With DFT-PBEsol, we obtain for a neutral Li antisite on the Cd site (site 2 of 2) in lithium cadmium aluminum selenide (LiCd₂AlSe₄) [I4̄] (40-atom supercell) an average nearest-neighbor outward relaxation at the defect site of -0.090 Å and a greatest distance moved by any host atom of 0.100 Å.

With PET-OMat-S (machine-learned potential), we obtain for Sb substituting for S (site 3 of 4) in ordered PtSSe₀.₇₅Te₀.₂₅ [Pm] (substitution level 1/8) (remark: doubtful: it includes the strain energy of another functional's geometry) an energy of substitution of 0.2 eV.

With DFT-r2SCAN, we obtain for Y substituting for Sr (site 1 of 2) in strontium bismuth oxide (Sr₂Bi₂O₇) [Imma] (substitution level 1/8) an energy of substitution of -2.5 eV.

Calculations on the ordered InP₀.₂₅As₀.₇₅(110) surface [Pmn2₁] (slab thickness = 8.3 Å) with DFT-r2SCAN yield a calculated bandgap energy of 1.0 eV.

With DFT-r2SCAN, we obtain for a (100)-oriented surface of silver aluminium oxide (AgAlO₂) [Pna2₁] (slab thickness = 5.3 Å) a CBM depth below vacuum of 3.7 eV.

With DFT-HSE06, we obtain for a neutral vacancy on the Sc sublattice (4-fold site) in scandium selenide (Sc₅Se₄) [I4/m] (27-atom supercell) a D(E) averaged from about 0.4 eV below to about 0.4 eV above E_F of 0.632 states/eV per atom.

Calculations on a (001)-oriented surface of YNi₂Zn₄ intermetallic [P4₂/mnm] (slab thickness = 8.0 Å) with DFT (LDA) yield a vacuum work function of 4.1 eV.

With sX-LDA, we obtain for a (0001) film of AcAt3 (about 12 Å thick) an E_vac − E_VBM of 6.3 eV.

Calculations on a (112̄0)-oriented surface of CrRu₃ intermetallic [P6̄m2] (slab thickness = 5.3 Å) with DFT-PBEsol yield a D(E) averaged from about 0.2 eV below to about 0.2 eV above E_F of 1.173 states/eV per atom.

Calculations on a two-dimensional (2D) nanosheet of YSI [Pmmn] (2 monolayers) with HSE06+D3 (remark: doubtful) yield an electron effective mass of 0.54 mₑ.

Calculations on V substituting for In in rock-salt InSe [Fm-3m] (25% V) with DFT-r2SCAN yield a lattice parameter along the a axis of 5.751 Å, an avg. dopant–NN distance (6 neighbors) of 2.876 Å and a change in cell volume per atom of -5.520 %.

Calculations on a (101)-oriented surface of Sc₄Co intermetallic [I4/m] (slab thickness = 5.9 Å) with GAM yield a surface formation energy of 1.7 J/m^2.

With MACE-MPA-0+D3(BJ) (machine-learned potential), we obtain for the KHO(010) surface [P2₁/c] (slab thickness = 9.8 Å) a surface formation energy of 0.5 J/m^2.

With DFT-r2SCAN, we obtain for a neutral vacancy on the Zr sublattice (site 1 of 3) in ordered Hf₀.₂₅Zr₀.₇₅Sb₀.₅P₀.₅ [P3m1] (32-atom supercell) an average nearest-neighbor outward relaxation at the defect site of -0.034 Å and a greatest distance moved by any host atom of 0.067 Å.

With WC, we obtain for Sc4CoNi3 [P4/mmm] a D(E) averaged from about 0.2 eV below to about 0.2 eV above E_F of 0.643 states/eV per atom, a spin polarisation near the Fermi level of 2.47 % and a highest spin moment of any atom of 0.409 μB.

Calculations on Pd₂Au₅Ag₂ intermetallic [C2/m] with SCAN+rVV10 (remark: doubtful: it includes the strain energy of another functional's geometry) yield a heat of formation of -0.1 eV atom⁻¹.

Calculations on Au substituting for Sn in RuSn₂ intermetallic [I4/mcm] (substitution level 1/16) with BEEF-vdW yield a D(E) averaged from about 0.4 eV below to about 0.4 eV above E_F of 0.656 states/eV per atom.

Calculations on ZrSnMoSe6 [P-31c] with DFT-HSE06 yield a calculated bandgap energy of 0.0 eV.

With DFT-HSE06, we obtain for a (101̄0)-oriented surface of La₂Fe₃ intermetallic [P3̄m1] (slab thickness = 7.0 Å) a D(E) averaged from about 0.2 eV below to about 0.2 eV above E_F of 0.464 states/eV per atom, a spin polarisation near the Fermi level of -4.66 % and a highest spin moment of any atom of 2.787 μB.

With HISS, we obtain for ordered YSc₁.₅Al₀.₅N₃ [Pm] a calculated maximum bandgap in the neighbourhood of the Fermi energy of 1.642 eV and a calculated gap between the highest occupied and lowest unoccupied levels of 1.642 eV.

Calculations on Pd substituting for Cu (site 4 of 6) in Cu₁₅In₄ intermetallic [P4/mmm] (6.67% Pd substitution) with DFT-r2SCAN yield a lattice parameter along the a axis of 3.822 Å, a lattice parameter c of 18.15 Å, an avg. dopant–NN distance (11 neighbors) of 2.693 Å and a change in cell volume per atom of 1.216 %.

Calculations on a neutral H interstitial defect in C14 Be₂W (36-atom supercell) with SOGGA yield a D(E) averaged from about 0.4 eV below to about 0.4 eV above E_F of 0.216 states/eV per atom.

With DFT-PBEsol, we obtain for potassium thorium gold telluride (K₂ThAu₂Te₄) [C2/m] (remark: doubtful) an electron effective mass of 0.60 mₑ.

Calculations on gadolinium cobalt aluminum germanide (Gd₂CoAl₄Ge₂) [I4/mmm] with vdW-DF2 (remark: doubtful: it includes the strain energy of another functional's geometry) yield a heat of formation of -0.6 eV atom⁻¹.